DFT results

ligand-transfer intermediate in the gas-phase reaction HfCl4 + AlH(CH3)2 → HfHCl3 + Al(CH3)2Cl, singlet spin state, old bonds retained alongside the new by PBE0-D3(BJ)//ωB97X-D3(BJ) (remark: not checked against measurements) => enthalpy at 298 K relative to the separated reactants -99.0 kJ/mol
the reactant complex of the gas-phase silylation RuCl2(CO)3 + Si2H6 → Ru(SiH3)Cl(CO)3 + SiH3Cl, singlet by PW6B95-D3(BJ)//ωB97X-D3(BJ) (remark: not checked against measurements) => enthalpy at 298 K relative to the separated reactants -74.5 kJ/mol
the product complex of the gas-phase reaction SiCl3(CH2CH2CH3) + Si(CH3)(OSiH3)3 → SiCl2(CH3)(CH2CH2CH3) + SiCl(OSiH3)3, singlet; second reactant: a molecular model of a methyl; surface modeled: a low-k organosilicate by PBE0-D3(BJ)//ωB97X-D3(BJ) (remark: not checked against measurements) => enthalpy at 298 K relative to the separated reactants -29.5 kJ/mol
the product complex of the gas-phase protolysis Rh(C2H4)2(acac) + CH3OH → Rh(C2H4)2(CH3O) + Hacac, singlet; Hacac: acetylacetone (enol), acac: acetylacetonate by r2SCAN-D4//ωB97X-D3(BJ) (remark: not checked against measurements) => enthalpy at 298 K relative to the separated reactants 46.5 kJ/mol